When NaPdIO6 (P312) is calculated with r²SCAN, the average Bader volume of Na is 8.6 Å3, the average Bader volume of Pd is 11.1 Å3, the average Bader volume of I is 8.8 Å3 and the average Bader volume of O is 14.7 Å3.
When trigonal TiTa₃Ga₂C₂ (P3m1) is calculated with r²SCAN, the DOS(EF) (with SOC) is 0.37 per eV per atom.